Computed values

Task: estimate the vdW-DF2 result for Mn5Si3-type Y5Si3.
Answer: density of electronic states g(E) within roughly 0.4 eV on either side of the Fermi level 0.649 states/eV per atom

Task: estimate the r2SCAN+SOC result for WMo4N5 [P-6m2].
Answer: density of electronic states g(E) within roughly 0.4 eV on either side of the Fermi level 0.563 states/eV per atom

Task: estimate the LDA result for an aluminum dopant on a titanium site (Al_Ti) (6-fold site) in Ti3C2Si MAX phase (1 in 24).
Answer: density of electronic states g(E) within roughly 0.4 eV on either side of the Fermi level 0.304 states/eV per atom

Q: What does HSE06 give for Pt3Al [P4/mbm, #127]?
A: The density of electronic states g(E) within roughly 0.4 eV on either side of the Fermi level is 0.408 states/eV per atom.

Task: estimate the LDA result for CoGa4Al [I4/mcm, #140].
Answer: density of electronic states g(E) within roughly 0.4 eV on either side of the Fermi level 0.393 states/eV per atom

Task: estimate the rev-vdW-DF2 result for TiNb2Al2 [P4/mbm, #127].
Answer: density of electronic states g(E) within roughly 0.4 eV on either side of the Fermi level 0.785 states/eV per atom

Q: What does vdW-DF2 give for a sodium dopant on a calcium site (Na_Ca) in CaRh2Ge2 [I4/mmm, #139] (1 in 5)?
A: The density of electronic states g(E) within roughly 0.4 eV on either side of the Fermi level is 0.409 states/eV per atom.

Task: estimate the HSE06 result for Fe3Co4Pt [I4/mmm, #139].
Answer: density of electronic states g(E) within roughly 0.4 eV on either side of the Fermi level 0.339 states/eV per atom, spin polarization near E_F -38.61 % and maximum local spin moment 3.415 μB

Task: estimate the r2SCAN+rVV10 result for a silver dopant on a platinum site (Ag_Pt) in BaPtSi3 [I4mm, #107] (1 in 5).
Answer: density of electronic states g(E) within roughly 0.4 eV on either side of the Fermi level 0.305 states/eV per atom

Q: What does HSE06 give for a neutral missing aluminum atom (v_Al) (site 5 of 5) in ordered In0.375Al0.625P0.75Sb0.25 [Cm, #8] (48-atom cell)?
A: The density of electronic states g(E) within roughly 0.4 eV on either side of the Fermi level is 0.173 states/eV per atom.

Q: What does r2SCAN give for ZrCuSn [P31m, #157]?
A: The density of electronic states g(E) within roughly 0.4 eV on either side of the Fermi level is 0.426 states/eV per atom.

Q: What does r2SCAN+D3(BJ) give for an oxygen dopant on a sulfur site (O_S) in TaS2 (tantalum disulfide) [R-3m, #166] (12.5% O)?
A: The density of electronic states g(E) within roughly 0.4 eV on either side of the Fermi level is 0.445 states/eV per atom.